- PtO₂(O₂) (C2/m, monoclinic): r2SCAN+rVV10 K/G 1.68, longitudinal wave speed cL 3.55 km s⁻¹, transverse wave speed cT 2.04 km s⁻¹, average sound speed v_avg 2.27 km s⁻¹, Debye temperature (ΘD) 287 K, κ_min 0.76 W/(m K)
- K₃CeP₂S₈ (P2₁/c, monoclinic): r2SCAN+rVV10 distance to the convex hull 0.0 meV/atom, energy of cohesion 4.03 eV atom⁻¹, ρ_calc 2.65 g cm⁻³
- Y₄PS₃ (Cmmm, orthorhombic): r2SCAN meta-GGA main component Vzz of the EFG tensor at P -0.39 ×10²¹ V/m², EFG asymmetry parameter η at the P site 0.19
- ZnCo₂SbO₆ (P1, triclinic): HSE06 hybrid DFT (remark: In HSE06's run a moment on Co fell from 1.95 to 0.01 μB. In many like cases that we examined, a state that kept its moment lay lower in HSE06, so this gap may be a higher state's, and far off) largest sphere-integrated Co moment magnitude 2.58 μ_B
- C₂H₁₀F₁₀N₂Np₂ (C2/c, monoclinic): r2SCAN+rVV10 number of electrons in occupied 2p states per N atom 3.9, mean energy of the filled nitrogen 2p states measured from the valence band edge -7.77 eV, number of electrons in occupied 1s states per H atom 0.5, mean energy of the filled hydrogen 1s states measured from the valence band edge -6.84 eV, number of electrons in occupied 6d states per Np atom 1.1, mean energy of the filled neptunium 6d states measured from the valence band edge -5.11 eV
- intermetallic Sc₂MgAl (Fm3̄m, cubic): r2SCAN meta-GGA ΔHf -0.3 eV atom⁻¹
- Ta4CoGe (P4/mcc): r2SCAN meta-GGA g(EF) 0.59 per eV per atom
- zirconium germanide Zr₅Ge₄ (P6₃/mcm, hexagonal): r2SCAN meta-GGA G 85.6 GPa, Young's modulus E 210 GPa, Poisson's ratio σ 0.23, ρ_calc 7.22 g cm⁻³, B 129 GPa, universal elastic anisotropy index 0.01